Calculated properties

At the DFT (r2SCAN) level, CuZnScO3 [R3m] shows a density of 4.95 g/cm³, an E_hull (compound itself excluded from the hull) of 11 meV per atom and an E_coh of 5.26 eV/atom. According to r2SCAN+rVV10, Li6AlTa24Se49 [Cm] has a volume per atom of 25.5 Å³ per atom. At the hybrid DFT (HSE06) level, MnCu11La12O36 [P-1, No. 2] shows a volume per atom of 11.5 Å³ per atom. At the DFT (r2SCAN) level, VTi2AlO6 [R3, No. 146] shows a modulus of rigidity (G) of 102 GPa and a Young's modulus of elasticity of 266 GPa. At the DFT (r2SCAN) level, Lu2Mg3O6 [R3m] shows a bulk modulus of 127 GPa. According to DFT (r2SCAN), AlSc14GdBa16O40 [Pm, No. 6] has a bulk modulus of 108 GPa. At the DFT (r2SCAN) level, the NiSrO2 (32-51) surface [R-3, No. 148] (non-spin-polarized) (remark: perhaps lowered by a distortion) shows an E_surf of 0.67 J/m². At the DFT (r2SCAN) level, Ba2SnS4 [P21/c] shows a modulus of rigidity (G) of 12 GPa and a Young's modulus of elasticity of 33 GPa. According to DFT (r2SCAN), Zr6In2C3S6 [R-3, No. 148] has a density of 5.11 g/cm³, an E_hull (compound itself excluded from the hull) of 65 meV per atom, an E_coh of 5.97 eV/atom and an electronic DOS g(EF) of 0.18 per eV per atom. At the DFT (r2SCAN) level, the Na2Ba4O10 (1 0 -1) surface [C2/m, No. 12] shows an E_surf of 0.45 J/m². At the DFT (r2SCAN) level, Mg2Ta2Mo3N8 [Cmcm] shows a heat of formation of -1.03 eV/atom. According to r2SCAN+rVV10, CdTb2Te4 [Fd-3m, No. 227] has a modulus of rigidity (G) of 14 GPa and a Young's modulus of elasticity of 38 GPa.